Computed values

Compound	Space group	Theory	Remark	ΔE_mix vs. P-62m K2HfH6 and P-62m K2HfF6 [meV per atom]
K2HfH4F2	Amm2	GGA-PBEsol	doubtful: the cell and its end members may not have kept one structure	-6.355